Calculated properties

crystal, space group, case, functional, workfunction [eV]
CaYRh₂Ga, Imm2, "(101)-oriented surface, terminated by half a layer of Ga, with Ca beneath", r2SCAN meta-GGA, 2.96
MgIr4ZnGa2, P4/mmm, "(101) surface, ending in MgZn over 2 Ir", r2SCAN meta-GGA, 3.75